Simulation summary

formula & case & method & remark & standard electrode potential vs SHE [V] \\
\hline
1e⁻/1H⁺ reduction of [MoO2(OH)(H2O)3]⁺(aq) to [MoO(OH)2(H2O)3]⁺(aq) & - & r2SCAN-D4/SMD//B3LYP-D4 with no outer waters & the same calculation in ωB97M-V/SMD missed its lab check; the method's mean absolute error on like measurements is 0.26 V & -0.08 \\
aqueous half-reaction [Co(CH2N5)(H2O)5]²⁺ + e⁻ ⇌ [Co(CH2N5)(H2O)5]⁺ & ligand, in any protonation state: 5-aminotetrazolate & PBE0-D3(BJ)/SMD//B3LYP-D4 with no outer waters and a literature proton hydration energy & the same calculation in ωB97M-V/SMD missed its lab check; the method's mean absolute error on like measurements is 0.38 V; a ligand is largely a radical, so the oxidation state is only formal & 1.45 \\
aqueous half-reaction [MoO2Cl2(H2O)2] + H⁺ + e⁻ ⇌ [MoOCl2(OH)(H2O)2] & - & PBE0-D3(BJ)/SMD//B3LYP-D4 with no outer waters & the same calculation in ωB97M-V/SMD missed its lab check; the method's mean absolute error on like measurements is 0.38 V & 0.40 \\
aqueous half-reaction [MoOF2(OH)3]²⁻ + H⁺ + e⁻ ⇌ [MoF2(OH)4]²⁻ & - & ωB97M-V/SMD//B3LYP-D4 with no outer waters & this method missed its lab check; the method's mean absolute error on like measurements is 0.49 V & -0.27 \\